Computed values

| formula | space group | case | functional | remark | result |
|---|---|---|---|---|---|
| Cu2ZnSnS4 | I-4 | Co substituting for Sn, 1 in 5 | r2SCAN | - | lattice constant a 5.375 Å; c 10.77 Å; average distance from the impurity site to the 4 nearest atoms 2.255 Å; relative change in volume per atom -1.894 % |
| Ca2MnBr6 | C2/m | sheet, 2 layers | HSE12s | doubtful | directionally averaged hole effective mass (harmonic mean) 0.925 m_e |